According to DD-RSH-CAM + a hydrogenic model with r2SCAN's band mass, the point defect $\mathrm{Na_{i}}$ in rock salt lead selenide (space group Fm$\bar{3}$m, cubic) (remark: a lower state may be missing; spin-orbit coupling matters here, and is left out; this method missed its lab check) has a charge-state transition level (+1/0) referenced to the VBM of 0.54 eV and a charge-state transition level (+1/0) under the CBM of 0.00 eV.

According to DD-r2SCAN, B on Ga's site next to Mn on Ga's site in wurtzite GaN (space group P63mc) (in its lowest form at each charge) (remark: not checked against measurements) has a charge-state transition level (+1/0) referenced to the VBM of 1.08 eV, a pressure derivative of the (+1/0) level position above the valence-band maximum of 10 meV/GPa and a rate of change with pressure of E$_C$ − E$_T$ for the (+1/0) level of 28 meV/GPa.